{"compound": "spinel MnFe2O4", "space_group": "Fd-3m", "experimental value": "ordered moment 4.6 μB (spinel, powder, for Mn, 4.2 K, mean over tetrahedral A site, about 81% Mn, rest Fe, neutron diffraction)", "method": "PBE+U", "remark": "not the ground state", "near-Fermi-level density of states (DOS, window half-width ≈ 0.4 eV) [states/eV per atom]": 0.301, "spin polarization near E_F [%]": 6.63, "maximum local spin moment [μB]": 4.465}
{"compound": "MnFeSSe", "space_group": "Pmm2, orthorhombic", "system": "nanosheet, 1-layer", "method": "vdW-DF-cx", "remark": "doubtful: it includes the strain energy of another functional's geometry", "ΔH_f [eV atom⁻¹]": -0.28}
{"compound": "gamma-CuI (110)", "system": "10.5-Å-thick slab", "method": "optB88-vdW", "surface formation energy [J/m2]": 0.30}
{"compound": "lanthanum boride LaB6", "space_group": "Pm-3m, cubic", "system": "substitutional strontium on the lanthanum site (SrLa), 1 in every 8 substituted", "method": "PBEsol", "near-Fermi-level density of states (DOS, window half-width ≈ 0.4 eV) [states/eV per atom]": 0.129}
{"compound": "tungsten molybdenum nitride WMoN2", "space_group": "P3m1, trigonal", "system": "substitutional oxygen on the nitrogen site (ON) (site 3 of 4), 1 in every 16 substituted", "method": "r²SCAN+D3(BJ)-ATM", "substitutional energy [eV]": -0.97}
{"compound": "rutile GeO2 (100)", "system": "6.6-Å-thick slab", "method": "PBEsol", "mean nearest-neighbour distance [Å]": 1.857, "distance between the top and bottom atomic planes of the slab [Å]": 6.383, "shortest interatomic distance [Å]": 1.833}
{"compound": "titanium niobium aluminum carbide Ti3NbAl2C2", "space_group": "P3m1, trigonal", "system": "substitutional germanium on the carbon site (GeC) (next to 6 Ti), Ge doping level: 12.5%", "method": "PBE", "a [Å]": 3.124, "unit-cell edge length c [Å]": 13.85, "average bond length at the dopant site (6 nearest neighbors) [Å]": 2.355, "lattice volume change on a per-atom basis [%]": 3.636}
{"compound": "alpha-ZrSi (010)", "system": "5.7-Å-thick slab", "method": "PBE", "surface formation energy [J/m2]": 1.78}